Relaxed structures from a DFT study of the aqueous cleavage of the Si-O bond of Si(OH)3-OSiH3 (a cluster model of SiO2) by OH⁻; 6 further explicit waters

They can include metastable forms and fragments. Learned potentials proposed many of the starting structures.

The reactants' complex (19 H, 11 O and 2 Si atoms, charge -1, singlet), relaxed in B3LYP-D4 in a continuum of water:
32
pbc="F F F"
O 1.084 -0.372 1.684
Si 1.25 -0.506 0.038
O -0.118 -0.232 -0.735
O 2.484 0.473 -0.461
O 1.82 -2.029 -0.19
Si 1.377 -3.559 -0.588
O -0.743 2.249 -1.291
O -2.355 -0.704 0.546
O 1.525 3.051 -0.051
O -0.52 -1.438 -3.076
O -2.314 2.05 1.022
O -0.961 -2.112 2.544
O 0.183 2.128 2.271
H 0.698 2.604 1.585
H -0.976 2.349 -2.226
H 2.299 1.436 -0.37
H 1.851 -3.876 -1.958
H -0.096 -3.718 -0.53
H 2.009 -4.498 0.37
H -1.903 2.279 0.16
H -3.004 -1.07 -0.072
H -1.507 -0.571 0.011
H 1.93 3.897 -0.292
H 0.717 2.955 -0.616
H -0.346 -0.982 -2.203
H 0.344 -1.475 -3.509
H -0.737 2.118 1.91
H -2.47 1.081 0.935
H -0.164 -1.567 2.367
H -1.601 -1.751 1.893
H 0.748 0.513 1.988
H -0.505 1.275 -1.157

The products' complex (19 H, 11 O and 2 Si atoms, charge -1, singlet), relaxed in B3LYP-D4 in a continuum of water:
32
pbc="F F F"
O 0.861 -0.66 0.801
Si 0 0.245 1.865
O -1.04 1.216 1.03
O 0.985 1.129 2.827
O 2.159 0.761 -0.87
Si 3.238 0.181 -1.922
O -0.848 -0.718 2.867
O -0.282 1.625 -1.487
O -2.559 -2.261 1.42
O -1.908 -0.591 -2.096
O -0.581 -2.514 -0.553
O -3.416 0.092 0.206
O 2.717 2.369 1.145
H 1.415 -0.141 0.106
H -0.766 1.455 0.094
H 1.655 1.661 2.321
H 4.569 0.852 -1.8
H 2.802 0.36 -3.341
H 3.482 -1.283 -1.738
H -1.504 -1.325 2.429
H 0.659 1.31 -1.37
H -0.78 0.848 -1.831
H -1.923 -2.533 0.722
H -3.046 -1.512 1.01
H -1.419 -1.333 -1.676
H -2.566 -0.339 -1.414
H 0.043 -1.907 -0.079
H -0.059 -3.284 -0.826
H -2.662 0.601 0.588
H -4.208 0.632 0.345
H 2.554 1.805 0.326
H 2.43 3.261 0.901

An intermediate (19 H, 11 O and 2 Si atoms, charge -1, singlet), relaxed in B3LYP-D4 in a continuum of water:
32
pbc="F F F"
O 2.25 0.948 1.862
Si 1.015 0.63 0.754
O 1.134 -0.789 -0.157
O -0.288 1.711 0.619
O 0.109 -0.231 2.036
Si 0.53 -0.81 3.5
O -2.178 -1.373 0.97
O -1.799 2.294 -1.583
O 0.139 -0.91 -2.691
O 1.792 1.542 -0.552
O 0.603 1.862 -2.944
O -2.408 -0.442 -1.636
O -0.123 -3.193 0.677
H 2.959 1.499 1.504
H 0.759 -1.598 0.251
H -0.952 1.531 1.299
H -0.601 -1.634 4.007
H 1.737 -1.679 3.451
H 0.78 0.268 4.494
H -2.271 -1.008 0.057
H -1.28 2.149 -0.755
H -1.093 2.274 -2.264
H 0.553 -0.896 -1.791
H 0.299 0.002 -3.014
H -1.441 -0.862 1.378
H 2.613 1.125 -0.847
H 1.066 1.801 -2.059
H 1.177 2.396 -3.511
H -2.332 0.54 -1.622
H -1.559 -0.715 -2.057
H -0.217 -3.74 -0.118
H -0.971 -2.69 0.744
